Simulation summary

1. 4H-silicon carbide, $\mathrm{Al_{Si}}$–$\mathrm{O_{i}}$ center, 4H polytype, charge 0, spin 1/2, on the quasi-cubic site of Si, about Cs symmetry, nucleus: C with 1 O at 1.37 Å, 2 Si at 1.82 Å and 1 Al at 2.36 Å, with the most spin: PBEsol on HSE06 geometries A$_{iso}$(¹³C) 55.0 MHz, anisotropic ¹³C HFC A$_{aniso}$ (A∥ = A$_{iso}$ + 2A_aniso) 58.1 MHz, ∫(ρ↑ − ρ↓) dV over the atom's Voronoi cell 0.579 electrons